First-principles data

r2SCAN + Landauer transport gives O at the Σ13 (510)[001] symmetric tilt grain boundary in bcc W (interstitial, 1.3 solute atoms per nm²) (remark: this method missed its lab check on pure metals' clean boundaries; may not be converged) a solute-induced increase in specific grain boundary resistance of 0.228 fΩ m², a specific resistance of 1.02 fΩ m², a mean electron reflection probability of 47.2 % and a G/A (Landauer) of 0.4645 ×10¹⁵ S/m².
PBEsol + Landauer transport predicts that Mo_Co at the Σ5 (310)[001] STGB in fluorite-type CoSi2 (with 1.12 solute atoms per square nanometre) (remark: the same calculation in r2SCAN missed its lab check on pure metals' clean boundaries; a lower structure may exist; a lower, rearranged form isn't counted; may not be converged) has a solute-induced increase in specific grain boundary resistance of 0.21 fΩ m², a specific resistance of 2.44 fΩ m², a mean electron reflection probability of 66.3 % and a G/A (Landauer) of 0.2722 ×10¹⁵ S/m².
LDA + Landauer transport predicts that Mn impurity at the fcc Ir Σ9 (114)[1-10] symmetric tilt GB (sitting substitutionally on Ir positions, solute excess counted as 0.8 solute atoms per nm²) (remark: the same calculation in r2SCAN missed its lab check on pure metals' clean boundaries; a lower structure may exist; what a magnetic solute adds depends strongly on the functional; may not be converged) has a solute-induced increase in specific grain boundary resistance of 0.027 fΩ m², a specific resistance of 0.566 fΩ m², a mean electron reflection probability of 53.9 % and a G/A (Landauer) of 0.9529 ×10¹⁵ S/m².
LAK + Landauer transport predicts that L12 Al3Sc Σ5 (310)[001] STGB containing W substituted for Al (with 0.95 solute atoms per square nanometre) (remark: the same calculation in r2SCAN missed its lab check on pure metals' clean boundaries; may not be converged) has a solute-induced increase in specific grain boundary resistance of 0.1 fΩ m², a specific resistance of 1.91 fΩ m², a mean electron reflection probability of 52.5 % and a G/A (Landauer) of 0.2743 ×10¹⁵ S/m².
PBEsol + Landauer transport gives P replacing Si at a (111) twin boundary in NiSi (MnP-type) (with 2.63 solute atoms per square nanometre) (remark: the same calculation in r2SCAN missed its lab check on pure metals' clean boundaries; may not be converged) a solute-induced increase in specific grain boundary resistance of 0.040 fΩ m², a specific resistance of 1.51 fΩ m², a mean electron reflection probability of 48.3 % and a G/A (Landauer) of 0.3208 ×10¹⁵ S/m².
r2SCAN + Landauer transport gives Mn impurity at the fcc Rh Σ9 (114)[1-10] symmetric tilt GB (sitting substitutionally on Rh positions, solute excess counted as 0.82 solute atoms per nm²) (remark: this method missed its lab check on pure metals' clean boundaries; what a magnetic solute adds depends strongly on the functional; may not be converged) a solute-induced increase in specific grain boundary resistance of 0.042 fΩ m², a specific resistance of 0.451 fΩ m², a mean electron reflection probability of 51.7 % and a G/A (Landauer) of 1.146 ×10¹⁵ S/m².
PBEsol + Landauer transport predicts that substitutional Zn on Ti sites at the (113) twin boundary in C54 TiSi2 (2.79 solute atoms per nm², with a the shortest axis and c the longest) (remark: the same calculation in r2SCAN missed its lab check on pure metals' clean boundaries; may not be converged) has a solute-induced increase in specific grain boundary resistance of 0.24 fΩ m², a specific resistance of 1.89 fΩ m², a mean electron reflection probability of 53.2 % and a G/A (Landauer) of 0.2807 ×10¹⁵ S/m².
r2SCAN + Landauer transport gives F-decorated Σ11 (113)[1-10] STGB of FCC Al (sitting substitutionally on Al positions, solute excess counted as 2.52 solute atoms per nm²) (remark: this method missed its lab check on pure metals' clean boundaries; may not be converged) a solute-induced increase in specific grain boundary resistance of 0.138 fΩ m², a specific resistance of 0.484 fΩ m², a mean electron reflection probability of 41.1 % and a G/A (Landauer) of 0.8477 ×10¹⁵ S/m².
PBEsol + Landauer transport predicts that Sc at the Σ11(332)[1-10] STGB in bcc Mo (sitting substitutionally on Mo positions, solute excess counted as 4.3 solute atoms per nm²) (remark: the same calculation in r2SCAN missed its lab check on pure metals' clean boundaries; may not be converged) has a solute-induced increase in specific grain boundary resistance of -0.008 fΩ m², a specific resistance of 0.878 fΩ m², a mean electron reflection probability of 52.2 % and a G/A (Landauer) of 0.5952 ×10¹⁵ S/m².
r2SCAN + Landauer transport predicts that θ-CuAl2 (211) twin boundary with Ta replacing Cu (with 1.36 solute atoms per square nanometre) (remark: this method missed its lab check on pure metals' clean boundaries; may include another fault beside the boundary; a lower, rearranged form isn't counted; may not be converged) has a solute-induced increase in specific grain boundary resistance of 0.174 fΩ m², a specific resistance of 1.09 fΩ m², a mean electron reflection probability of 50.9 % and a G/A (Landauer) of 0.4676 ×10¹⁵ S/m².
LAK + Landauer transport gives Zn substituting for Ni at the Σ3 (111)[1-10] symmetric tilt grain boundary in CsCl-type NiAl (with 3.52 solute atoms per square nanometre) (remark: the same calculation in r2SCAN missed its lab check on pure metals' clean boundaries; may not be converged) a solute-induced increase in specific grain boundary resistance of 0.105 fΩ m², a specific resistance of 0.823 fΩ m², a mean electron reflection probability of 47.1 % and a G/A (Landauer) of 0.5717 ×10¹⁵ S/m².
PBEsol + Landauer transport gives Mn substituting for Al at the Σ5 (210)[001] symmetric tilt grain boundary in CsCl-type RuAl (0.84 solute atoms per nm²) (remark: the same calculation in r2SCAN missed its lab check on pure metals' clean boundaries; what a magnetic solute adds depends strongly on the functional; may not be converged) a solute-induced increase in specific grain boundary resistance of 0.080 fΩ m², a specific resistance of 1.78 fΩ m², a mean electron reflection probability of 70.4 % and a G/A (Landauer) of 0.3960 ×10¹⁵ S/m².